DFT results

compound & symmetry & system & method & V/N [Å3/atom] \\
\hline
BiYNa$_{2}$Se$_{4}$ & #10 & - & HSE06 & 26.3 \\
Cd4Hg2STe5 & P3m1 & +2% biaxial strain in the (0001) plane & r²SCAN & 34.4 \\
SnSi7 & P-4m2 & - & PBEsol & 21.6 \\
AlPtV & #216 & - & PET-MAD-S 1.6 (machine-learned potential) & 16.9 \\